Calculated properties

Compound & Symmetry & System & Theory & Remark & Result \\
\hline
CoSe & P63/mmc & +1.5% uniaxial strain along [0001] & LDA & doubtful & ⟨v$_F$⟩ 3.179 10⁵ m/s \\
LaTaSe4 & Cmc21 & at 0.5 GPa & PET-OMat-S (machine-learned potential) & - & V/N 26.5 Å3/atom \\
Li$_2$NbOsS$_6$ & R3 & - & SevenNet-0 (machine-learned potential) & - & V/N 18.2 Å3/atom \\
MoZrCN & P4/mmm & - & PBEsol & - & Θ$_D$ (elastic) 697.0 K \\
Cs$_2$BaSnBr$_2$Cl$_4$ & I4/mmm & - & PBEsol & - & direction-averaged hole mass m$_h$ (harmonic mean) 0.527 mₑ \\
Pb3GeSn2 & P3m1 & - & PBE & - & formation enthalpy 0.18 eV/atom \\
ZrTi$_3$N$_4$Cl$_4$ & Cmm2 & - & PBE+D3(BJ) & doubtful & average Zr-site bond length (4 nearest neighbors) 2.134 Å \\
Na$_2$NbSbO$_6$ & R-3 & R-3 atomic arrangement with 100% mixed pairs & vdW-DF & doubtful: it includes the strain energy of another functional's geometry & energy relative to the R3 ordering 1.495 meV atom⁻¹ \\
MgCdC$_{12}$ & P6/mmm & at a pressure of 5 GPa & PBEsol & - & volumetric change -10.80 % \\
Ga2TeSe & R3m & - & MACE-MPA-0+D3(BJ) (machine-learned potential) & - & V/N 27.0 Å3/atom \\
Zr$_5$C$_2$N$_3$ & R-3m & ε$_{biax}$ = -1.2% in the (0001) plane & PBEsol & - & theoretical VBM–CBM gap 0.00 eV \\
YGaN2 & R-3m & - & TPSS & without LO-TO splitting & highest-frequency Γ mode without LO–TO splitting 578 cm-1 \\
Sc$_2$AlN$_3$ & P-3m1 & under uniaxial strain of -1% in the [11-20] direction & PET-MAD-S 1.6 (machine-learned potential) & - & V/N 10.2 Å3/atom \\
MoVP$_2$I$_2$ & P-6m2 & at a pressure of 0.5 GPa & r2SCAN & doubtful & magnetic moment 0.50 μB per atom \\
MgZnO$_2$ & P-6m2 & under uniaxial strain of +0.8% in the [0001] direction & revPBE+D3(BJ) & - & strain-induced change in total energy 0.431 meV atom⁻¹; σ$_{uniaxial}$ (tensile > 0) 1.570 GPa \\
SnSiO$_4$ & Cmmm & +1% strain along the [100] axis, no transverse cell relaxation & HSE06@PBE & - & theoretical smallest direct gap 3.516 eV \\